Simulation summary

Q: What does r2SCAN + Boltzmann transport with a constant mean free path give for rhombohedral MoAl5 (space group R-3c) (relaxed using the r2SCAN functional) (remark: not checked against measurements)?
A: The transverse orbital magnetoresistance Δρ/ρ (averaged over three axes, with field times mean free path at 100 T nm) is 1.9 %, the transverse orbital magnetoresistance Δρ/ρ (averaged over three axes, with field times mean free path at 1000 T nm) is 33 %, the longitudinal orbital magnetoresistance Δρ/ρ (averaged over three axes, with field times mean free path at 100 T nm) is 0.88 % and the longitudinal orbital magnetoresistance Δρ/ρ (averaged over three axes, with field times mean free path at 1000 T nm) is 19 %.

Q: What does optB88-vdW//r2SCAN+rVV10 give for an inhibitor layer of aniline (bound by aniline + Cl* → C6H6N* + HCl) on Si(100)-2×1:Cl, with a single Cl on every dimer atom (surface cell area 1.18 nm²) (remark: r2SCAN+rVV10 missed its lab check on layers' densities and losses; this layer may not form)?
A: The reaction energy per added molecule (from 0 to 0.8 per nm²) is 0.25 eV, the reaction energy per added molecule (from 0.8 to 1.7 per nm²) is 0.07 eV, the reaction energy per added molecule (from 1.7 to 2.5 per nm²) is 0.01 eV, the reaction energy per added molecule (from 2.5 to 3.4 per nm²) is -0.19 eV and the reaction energy per added molecule (from 3.4 to 4.2 per nm²) is 1.01 eV.

Task: estimate the r2SCAN-D4//ωB97X-D3(BJ) result for the gas-phase ion-pair formation e⁻ + Cu(acac)(N2) → Cu(acac)⁻ + N2⁺ + e⁻ (acac: acetylacetonato) (remark: not checked against measurements).
Answer: thermochemical threshold energy at 0 K 16.20 eV

Q: What does r2SCAN+rVV10//rev-vdW-DF2 give for Hacac(ads) on Ir(211) (Hacac: acetylacetone (enol)) (remark: the same calculation in rev-vdW-DF2 missed its lab check)?
A: The adsorption energy (negative if bound) is -2.76 eV and the formation energy (against CH4(g), H2O(g) and H2(g)) is 3.26 eV.

Task: estimate the DFT-r2SCAN result for a He interstitial defect (He(i)) in cubic molybdenum (space group Im-3m) (in equilibrium with helium at 1 bar, assuming no compound precipitates) (remark: not checked against measurements).
Answer: log10 of the solubility in He atoms per host atom (100 °C) -78.6, log10 of the solubility in He atoms per host atom (400 °C) -46.0 and log10 of the solubility in He atoms per host atom (800 °C) -30.8

Q: What does r2SCAN-D4//ωB97X-D3(BJ) give for the gas-phase reaction e + CdF2 → CdF + F⁺ + 2e (remark: not checked against measurements)?
A: The thermochemical threshold energy at 0 K is 21.94 eV.

Q: What does HISS give for fluorine substituting for oxygen in amorphous indium gallium oxide with In:Ga = 1:5 (site-averaged value) (remark: a learned potential made the glass; not checked against measurements; some of its traps are shallow in r2SCAN, and may ionise in a larger cell)?
A: The transition level below conduction band (+1/-1) is -0.12 eV.

Q: What does LDA on r2SCAN+rVV10 geometries give for the 6-cation-layer rutile (P42/mnm) TiO2(100) slab in vacuum (2×2 cell, with 1 × (O replaced by 2 F) on each face per 54 Å² cell) (remark: not checked against measurements; these methods wrongly put other TiO2 phases below rutile)?
A: The energy relative to the bulk rutile (P42/mnm) phase and free HF and H2O at 0 K is 165.9 meV per cation.

Q: What does a collision-limit estimate on PBE0-D3(BJ) give for the gas-phase reaction GaEt3(OMe2) → GaEt3 + Me2O (remark: not checked against measurements)?
A: The log10 of an upper bound on the high-pressure rate constant in s⁻¹ (200 °C) is 12.7.

Task: estimate the r2SCAN+rVV10 on rescaled rev-vdW-DF2 geometries result for Si-terminated C54-TiSi2(111) with one outermost-layer Si atom replaced by Ta (a < b < c setting) (remark: the same calculation in rev-vdW-DF2 missed its lab check on pure metals; the clean surface is partly reconstructed).
Answer: substitution energy (Ta taken from solid Ta, Si returned to solid Si) 2.07 eV and segregation energy (from the like site 4.4 Å deep, negative if this site is favored) 0.54 eV

Task: estimate the DFT-PBEsol result for wurtzite AlN with Mg on 8.33% of the cation sites and Sn on 8.33% of the cation sites (stress-free, one quasi-random Al40Mg4Sn4N48 cell) (remark: the same calculation in r2SCAN+rVV10 missed its lab check).
Answer: optical permittivity perpendicular to c 4.84 and optical permittivity along c 5.14

Task: estimate the DD-RSH-CAM result for In-site Pb (Pb(In)) in cubic indium monophosphide (space group F-43m) (remark: a lower state may be missing; a further charge may be stable; this method missed its lab check).
Answer: highest stable charge 1 e and lowest stable charge 0.00 e

Task: estimate the RPBE//r2SCAN+rVV10 result for the reaction In* + 3 F* + 2 SiI4(g) → In vacancy + InFI2(g) + 2 SiFI3(g) at a top In atom (originally bonded to 3 O and 3 F) on fluorinated bixbyite In2O3(111) with 3.4 F/nm² (1.78 nm² supercell) (remark: r2SCAN+rVV10 missed its lab check on which materials etch).
Answer: overall reaction energy per atom removed 1.04 eV

Task: estimate the DFT-r2SCAN result for a Zn atom (bonded to 4 O; 2.16 Å from the defect) at an O vacancy holding two H (charge 0; as two H on metals; the missing O was bonded to 2 In and 1 Zn; nearest metals In at 2.0 Å, In at 2.1 Å, Zn at 2.2 Å, Ga at 2.9 Å and Zn at 3.3 Å) in amorphous InGaZnO4 generated with a cooling rate of 3 K/ps (remark: such values missed their lab check; a learned potential made the glass; the sign means little, as η is near 1).
Answer: quadrupole coupling C_Q of ⁶⁷Zn 30.2 MHz and field-gradient asymmetry η 0.92

Task: estimate the HISS result for substitutional Tc on the Ga site in gallium mononitride (total spin moment of 2 μB in the +2 charge state and 1 μB in the +1 charge state) (remark: such values missed their lab check).
Answer: emission width at 0 K (electron capture at charge +2) 0.43 eV and emission width at 0 K (hole capture at charge +1) 0.43 eV

Q: What does HSE06 on r2SCAN+rVV10 geometries give for Ga/F co-substituted polar orthorhombic ZrO2, Ga at 3.12% of the cation sublattice and F at 1.56% of the anion sublattice (stress-free, Zr31GaO63F SQS supercell, one configuration) (remark: not checked against measurements)?
A: The computed band gap (counting any defect levels) is 5.56 eV.

Task: estimate the transition-state theory on optB88-vdW//r2SCAN+rVV10 result for the reaction [C2H3O2]* + MoCl5 → Cl* + [C2H3O2]MoCl4* at a full inhibitor layer of acetic acid (bound by AcOH → C2H3O2* + ½ H2; 6.7 per nm²), less one molecule per cell, on bare Cu(111) slab (at a gas pressure of 10 Pa, in a 1.48 nm² simulation cell) (remark: not checked against measurements; from a constrained structure, not a true saddle; the adsorbed precursor is ionized, so this holds only at about one per cell; the rate leaves out the wait in a deeper state, so may be far too fast; the top may be a constrained point on the way into the layer; with estimated vibrations).
Answer: log10 of the rate constant of the reaction from the adsorbed state in s⁻¹ (400 °C) 7.3

Q: What does DFT-r2SCAN give for an O atom (bonded to 4 Zn; 2.82 Å from the defect) at an O vacancy holding one H (charge -1; as H on metal; the missing O was bonded to 4 Zn; nearest metals Zn at 1.1 Å, Zn at 1.6 Å, Zn at 2.2 Å, Zn at 3.2 Å and Zn at 3.3 Å) in a-InGaZnO (In:Ga:Zn = 1:1:4) (remark: not checked against measurements; a learned potential made the glass; metals trap two of the electrons, and in HSE06 such forms are almost never as stable as charge +1; includes a lasting rearrangement of the glass; without the cell's charged background, about 0.2 eV higher per unit of positive charge; with the core hole its sign may differ)?
A: The initial-state O 1s binding-energy shift (relative to its element's mean in the defect-free film) is -0.24 eV and the initial-state O 1s binding-energy shift (relative to the same atom without the defect) is -0.28 eV.

Q: What does r2SCAN with HSE06 band edges give for O-site Se (Se(O)) in B-tantalum(V) oxide (8f position, CN = 2 (Ta), average neighbour distance 1.92 Å) (remark: an unsure finite-size correction; the host's gap is unsure)?
A: The transition level above valence band (+6/+4) is 1.83 eV and the transition level below conduction band (+6/+4) is 2.91 eV.

Q: What does LC-ωPBE give for a Ge dangling bond (backed by two Ge and one O) near the interface of Al2O3 on Ge(001) (0.9 Å into the Ge from interface 1, the upper (001) face of Ge against Al2O3, total charge 0, reaction: Ge• + H2 → Ge-H + H) (remark: one path at one site in one model; the released atom ends up bonded, not free; not checked against measurements)?
A: The forward barrier is 1.07 eV.

Task: estimate the B2GP-PLYP-D3(BJ)//ωB97X-D3(BJ) result for the gas-phase dissociative ionization e⁻ + AlMe2(hfac) → AlMe(hfac)⁺ + CH3 + 2 e⁻ (hfac: hexafluoroacetylacetonato) (remark: not checked against measurements).
Answer: thermochemical threshold energy at 0 K 9.48 eV

Task: estimate the PBE0-D3(BJ)//ωB97X-D3(BJ) result for dissociative electron attachment to gas-phase WOCl4 yielding WOCl3⁻ + Cl (remark: not checked against measurements).
Answer: thermochemical threshold energy at 0 K 0.58 eV

Task: estimate the ωB97M-V//ωB97X-D3(BJ) result for the H⁻ + C2F4 dissociation channel of isolated CHF2CF2⁻ (parent molecule: 1,1,2,2-tetrafluoroethyl radical) (remark: not checked against measurements).
Answer: dissociation energy at 0 K 2.98 eV

Q: What does DFT-r2SCAN give for an undercoordinated Si atom with three C neighbours near the interface of 4H-SiC/SiO2 on the polar faces of the 4H-SiC (0.8 Å into the 4H-SiC from interface 1, the Si face, (0001), of 4H-SiC against SiO2, total charge +1, reaction: Si-H → bare Si + H in a nearby bond) (remark: one path at one site in one model; a route with other bond changes is lower; an end point may not be fully relaxed; only H's modes are counted, with one too many at the saddle; the same calculation in HSE06 missed its lab check)?
A: The zero-point correction to the forward barrier (with hydrogen) is 0.010 eV, the zero-point correction to the forward barrier (with deuterium) is 0.007 eV, the zero-point correction to the reverse barrier (with hydrogen) is -0.027 eV, the zero-point correction to the reverse barrier (with deuterium) is -0.019 eV, the zero-point correction to the reaction energy (with hydrogen) is 0.036 eV and the zero-point correction to the reaction energy (with deuterium) is 0.026 eV.

Q: What does HSE06-D3(BJ)//r2SCAN+rVV10 give for the reaction OMe* + aniline → NHPh* + MeOH on α-cristobalite SiO2(101) with 4.9 OCH3 per nm² (1.63 nm² cell) (remark: r2SCAN+rVV10 missed its lab check on barriers)?
A: The activation barrier (from the adsorbed state) is 2.06 eV and the transition-state energy (relative to the separated reactants) is 1.40 eV.

Q: What does r2SCAN+rVV10 give for the reaction N-H* + AlMe2Cl → N-AlMeCl* + CH4 (first ligand exchange) on β-Si3N4(0001) with 6.0 NH2 and 6.0 NH per nm² (1.50 nm² cell)?
A: The H-C distance at the transition state (a bond that the reaction forms) is 1.43 Å, the Al-N distance at the transition state (a bond that the reaction forms) is 1.87 Å, the N-H distance at the transition state (a bond that the reaction breaks) is 1.36 Å, the Al-C distance at the transition state (a bond that the reaction breaks) is 2.15 Å and the lower bound on the transition state's imaginary frequency is 1385 cm-1.

Task: estimate the PBEsol on r2SCAN+rVV10 geometries result for an unsupported (101) nanosheet comprising 8 cationic layers of orthorhombic Pca21-ZrO2 (polar axis along c, 1×2 supercell, 1 O²⁻ transferred from the negative to the positive surface per 74 Å²) (remark: not checked against measurements).
Answer: surface energy (mean of both faces) 1.61 J/m², energy relative to the bulk monoclinic (P21/c) phase 519.5 meV per cation, energy of the crystal that it was cut from relative to the bulk monoclinic (P21/c) phase 52.3 meV per cation, energy change from the bare film (per pair of charges put on the faces, negative if favorable) -1.562 eV and vacuum level at the polarization's positive face minus that at its negative face 0.36 eV

Q: What does DFT (LDA) give for polar orthorhombic (Pca21) HfO2 with Al on 6.25% of the cation sites and compensating vacancies on 1.56% of the O sites (clamped to the polar phase's (001) plane at 0% biaxial strain, in its own lowest orientation, one quasi-random Hf30Al2O63 cell) (remark: not checked against measurements)?
A: The energy relative to the polar Pca21 film is 0.0 meV per formula unit.

Q: What does PBEsol ΔSCF on r2SCAN+rVV10 geometries give for a Cl atom (in Cl2Si; bonded to Si, and to Ru of the surface) of reacted SiHCl3 (split into Cl2Si (on O and Ru), H (on Ru) and Cl (on Ru)) on Ru(0001)-p(2×2)-O (θ = 1/4, hcp sites) (coverage 0.99 × 10¹⁴ cm⁻²) (remark: its lab check passed, but had no case like this; other products may be lower)?
A: The core-level Cl 2p3/2 binding energy (from the Fermi level, calibrated to one measured line) is 198.87 eV.

Task: estimate the DFT-r2SCAN result for purple plague (gold dialuminide) (relaxed using the r2SCAN functional).
Answer: ballistic conductance per area (across the (001) plane) 0.734 ×10¹⁵ S/m², ballistic conductance per area (across the (110) plane) 0.715 ×10¹⁵ S/m² and ballistic conductance per area (across the (111) plane) 0.757 ×10¹⁵ S/m²

Task: estimate the r2SCAN+rVV10 result for wurtzite-structure GaN containing 16.7 at.% zinc and 16.7 at.% germanium relative to total cations (stress-free, Ga32Zn8Ge8N48 SQS supercell, one configuration).
Answer: volume per cation site 22.70 Å³, c/a ratio 1.630 and mean internal parameter u 0.3762

Task: estimate the r2SCAN-D4/SMD//B3LYP-D4 result for hydrolytic Si–O scission aided by H2SO4(aq) in the Si(CH3)(OH)2-OSiH3 cluster representing a low-k SiCOH dielectric (associative reaction path, 1 M etchant as a preformed complex, 3 added explicit waters) (remark: this method missed its lab check).
Answer: Gibbs energy of the product complex relative to the separated reactants (25 °C) 23.3 kJ/mol